{"formula": "a shorted capacitor of polar (Pca21) Hf0.5Zr0.5O2 (001) between Mo(110) electrodes", "case": "8 cation planes thick, ordered alloy, bcc Mo strained to fit the film, abrupt single-domain model, polarization counted from cubic fluorite, with Nb in place of the metal of the electrode's first plane at its top interface, polarized away from the top interface, at the interface that the polarization points away from", "xc": "r²SCAN+rVV10", "remark": "not checked against measurements", "Hf(film)–Nb(electrode) contacts per unit interface area [per nm²]": 11.4, "minimum distance between Hf in the film and Nb in the electrode [Å]": 3.08, "interatomic distance averaged over Hf(film)···Nb(electrode) contacts [Å]": 3.40}